First-principles data

| crystal | system | method | XPS chemical shift of Al 2p3/2 from the substrate component [eV] |
|---|---|---|---|
| bare (0001) surface of α-Al2O3 | surface Al atom (bonded to 3 O, and to N of the adsorbate; 0.3 Å above the adsorbate-free surface's top heavy atom) beside intact adsorbed NH3, at a coverage of 0.73/nm² | HSE06 ΔSCF on r²SCAN+rVV10 geometries | -0.21 |